Computed values

When Bi$_{2}$TiO$_{5}$ in #36 is calculated with HSE06, the calculated E$_{g}$ is 3.89 eV.
When Lu$_{2}$Mg$_{3}$O$_{6}$ in #36 is calculated with r²SCAN, the formation energy from the elements is -3.29 eV atom⁻¹.
We ran r²SCAN on Pd$_{3}$Se in #63 and found that its magnetization M is 0.00 μ_B/atom.
When Sr4Ti2GeO10 in I4/mmm is calculated with HSE06, the calculated direct band gap is 3.85 eV, the calculated fundamental gap including spin–orbit effects is 3.34 eV, the density is 5.40 g/cm^3 and the energy above the convex hull of competing phases is 47 meV per atom.
We ran r²SCAN on a Sr$_{4}$Sn$_{2}$RuO$_{10}$(1 0 0) slab in #14 and found that its γ$_{surf}$ is 0.75 J/m².
We ran r²SCAN on CoIn$_{2}$Sn in #136 and found that its calculated E$_{g}$ is 0.00 eV.
When CsSc$_{3}$Zr$_{4}$N$_{8}$ in #10 is calculated with r2SCAN+rVV10, the formation energy from the elements is -1.93 eV atom⁻¹.
We ran r²SCAN on La11YRu36Si23C in Amm2 and found that its electronic density of states at the Fermi level N(E$_{F}$) is 0.29 per eV per atom.
When orthorhombic WNbTe4 in Pmn2_1 is calculated with r2SCAN+rVV10, the formation energy from the elements is -0.31 eV atom⁻¹.
We ran HSE06 on HfZnAs$_{2}$ in #122 and found that its calculated E$_{g}$ is 1.46 eV.
When an AgTaO$_{3}$(0 2 1) slab in #62 is calculated with r²SCAN (remark: perhaps lowered by a distortion), the γ$_{surf}$ is 0.93 J/m².
We ran r²SCAN on LaCoSi2 in Cmcm and found that its volume per atom is 18.0 Å^3/atom.
When MgIn9 in P4/mmm is calculated with r2SCAN+rVV10, the area-weighted mean surface energy from the Wulff construction is 0.53 J/m², the Wulff shape flatness is 1.21, the crystal elongation from the Wulff construction is 1 and the formation energy of a 5 nm nanoparticle is 0.082 eV atom⁻¹.
When BaSrSb in #139 is calculated with r2SCAN+rVV10, the volume per atom is 40.3 Å^3/atom.
When a MgZnTe$_{2}$(1 1 3) slab in #115 is calculated with r²SCAN, the γ$_{surf}$ is 0.45 J/m².
We ran r2SCAN+U on monoclinic Li3NiFeSc3O8 in P2 and found that its volume per atom is 9.8 Å^3/atom.
When NbRuSi$_{2}$ in #58 is calculated with r²SCAN, the lowest antisite pair formation energy is 2.24 eV.
We ran r2SCANh on ZnBe3Se4 in Cm (no spin) and found that its calculated E$_{g}$ is 3.59 eV.
When a HfW$_{2}$O$_{6}$(1 0 0) slab in #62 is calculated with r²SCAN, the valence band maximum below the vacuum level is 4.31 eV.
We ran r²SCAN on Al$_{2}$O$_{3}$ in #194 and found that its density is 3.75 g/cm^3, its energy above the convex hull of competing phases is 102 meV per atom and its energy of cohesion is 6.35 eV atom⁻¹. Experiment gives it a density of 3.35 g/cm³ (χ). Experiment gives Al2O3 (rhombohedral, R-3c) a cohesive energy of 6.38 eV per atom (atomization enthalpy at 298 K, thermochemical cycle).
When MgHgSi$_{2}$O$_{6}$ in #15 is calculated with r²SCAN, the modulus of rigidity is 56 GPa and the Young's modulus (Y) is 143 GPa.
When orthorhombic NiBaO2 in Cmcm (carriers: electrons) is calculated with HSE06, the minimum eigenvalue of the electron effective mass tensor at the HSE06 level is 0.50 m0, the largest principal electron effective mass (HSE06) is 1.75 m0, the assured electron DOS mass m$_{de}$ calculated with the HSE06 hybrid functional is 1.25 m0, the N$_{v}$*K* (electrons, HSE06) is 2.2, the assured Fermi surface complexity factor for electrons from HSE06 is 2.2 and the min[E$_{CB2}$(k) − E$_{CB1}$(k)] for k near the CBM (HSE06) is 0.26 eV.
When GdTaO$_{4}$ in #15 is calculated with r²SCAN, the calculated E$_{g}$ is 4.53 eV.
When Zr$_{3}$Pt$_{3}$In$_{2}$Sb in #44 is calculated with r²SCAN, the calculated E$_{g}$ is 0.00 eV.